According to r²SCAN+rVV10, trigonal hafnium diselenide (0001) deposited on orthorhombic zinc monoantimonide (001) has a work of separation of 0.274 J/m², a shortest distance across of 3.59 Å and an interface dipole of 0.573 eV.
According to r²SCAN+rVV10, bcc lithium(100) deposited on antifluorite dirhodium phosphide (100) has a work of separation of 2.57 J/m², a shortest distance across of 2.39 Å and a contact potential of -1.64 eV.
According to r²SCAN+rVV10, Fm-3m Rh2P(110) on Fm-3m Rh(110) has a work of separation of 4.27 J/m², a shortest distance across of 2.15 Å and a contact potential of 0.354 eV.
At the r²SCAN+rVV10 with HSE06 band edges level, tetragonal copper aluminum disulfide (101) deposited on cubic germanium(110) shows a valence offset (film less substrate) of -1.49 eV and a conduction offset (film less substrate) of 0.976 eV.
According to r²SCAN+rVV10, fluorite-type nickel disilicide (111) deposited on monoclinic lanthanum niobate (110) (remark: this method failed a lab check: work of separation) has a work of separation of 0.876 J/m².
According to r²SCAN+rVV10, a rhodium(111)/baddeleyite-type hafnium oxide (001) stack has a spacing of 1.84 Å.
According to r²SCAN+rVV10, P63/mmc Zn(0001) on I4/mcm KN3(100) (remark: this method failed a lab check: work of separation) has a work of separation of 0.338 J/m².
At the r²SCAN+rVV10 level, W<sub>0.5</sub>Mo<sub>0.5</sub>S<sub>2</sub>/platinum disulfide bilayer shows a binding energy of 16.1 meV/Å², a spacing of 3.40 Å and an interface dipole of -0.0132 eV.
According to r²SCAN+rVV10 with HSE06 band edges, the hexagonal carbon(0001)/olivine-type beryllium aluminate (010) interface (remark: this method failed a lab check: a barrier's change between two metals on one substrate) has an electron barrier of 4.44 eV and a hole barrier of 3.97 eV.
At the r²SCAN+rVV10 level, rutile iridium oxide (100) deposited on tetragonal barium trisulfide (100), fit 3 shows a shortest distance across of 2.23 Å and an interface dipole of 1.25 eV.
At the r2SCAN level, cobalt disilicide in contact with silicon(001), with Ge segregation shows an interface energy of 1.25 J/m².
According to r2SCAN, MgNbRu<sub>2</sub> (space group P4/mmm, #123) has an energy given off on taking up solid Mg of 0.03 eV per Mg atom and a mass that the first step takes up as Mg of 1.9 %.
At the HSE06 with spin–orbit coupling level, the interface of silicon with germanium grown on Si<sub>0.25</sub>Ge<sub>0.75</sub>(001) shows an electron barrier from the first layer into the second of 0.728 eV, a hole barrier from the first layer into the second of -0.651 eV, a theoretical first layer's gap of 0.627 eV and a theoretical second layer's gap of 0.705 eV. When the interface of Si with Ge is measured, the conduction band offset is 0.26 eV (in size, capacitance-voltage) and the valence band offset is 0.2 eV (Ge's edge is the higher, (111) face, thin Ge overlayer on (111) Si, varies with sample preparation, probably not pseudomorphic, photoemission spectroscopy).
According to r²SCAN+rVV10, P42/nmc ZrO2(100) on P3221 SiO2(10-10) has a shortest distance across of 1.63 Å.
According to r²SCAN+rVV10 with HSE06 band edges, hexagonal lanthanum fluoride selenide (10-10) deposited on tetragonal Si<sub>3</sub>Ge(210) [diamond structure (310)], fit 2 has a valence offset (film less substrate) of -1.71 eV and a conduction offset (film less substrate) of -0.0870 eV.
At the r²SCAN+rVV10 level, tetragonal Si<sub>3</sub>Ge(112) [diamond structure (110)] deposited on zinc-blende beryllium telluride (110) shows a work of separation of 1.78 J/m², a shortest distance across of 2.23 Å and an interface dipole of 0.558 eV.
At the r²SCAN+rVV10 with HSE06 band edges level, Fm-3m Co2MnGe(100) on P-4m2 AlGaAs2(001) [zincblende (100)], fit 3 (remark: this method failed a lab check: a barrier's change between two metals on one substrate) shows an electron barrier of 1.30 eV and a hole barrier of 0.451 eV.
At the r²SCAN+rVV10 level, R-3m CsICl2(10-11) on C2/m BaBiO3(111), fit 3 shows a work of separation of 0.647 J/m², a shortest distance across of 1.99 Å and an interface dipole of 1.32 eV.
According to r²SCAN+rVV10, fcc rhodium(111) deposited on L12 HfIr<sub>3</sub>(111) has a work of separation of 5.63 J/m², a shortest distance across of 2.65 Å and a contact potential of 0.209 eV.
At the r²SCAN+rVV10 level, tetragonal Hf<sub>2</sub>Ge(101) deposited on fcc copper(111), fit 2 shows a work of separation of 3.07 J/m², a shortest distance across of 2.37 Å and a contact potential of -1.33 eV.
At the r²SCAN+rVV10 with HSE06 band edges level, tetragonal Cu<sub>2</sub>CdSiTe<sub>4</sub>(001) deposited on cubic strontium titanate (100) shows a valence offset (film less substrate) of 1.75 eV and a conduction offset (film less substrate) of -0.444 eV.
At the r²SCAN+rVV10 level, hexagonal tantalum diboride (10-12) deposited on cubic Sc<sub>3</sub>InN(100) shows a work of separation of 3.87 J/m², a shortest distance across of 2.15 Å and a contact potential of 0.710 eV.
According to r²SCAN+rVV10, hexagonal aluminum diboride (10-11) deposited on rhombohedral KLaO<sub>2</sub>(10-14) (remark: this method failed a lab check: work of separation) has a work of separation of 1.01 J/m².
At the r²SCAN+rVV10 level, fcc palladium(111) deposited on monoclinic tantalum pentoxide (100) shows a shortest distance across of 2.11 Å and an interface dipole of 0.143 eV.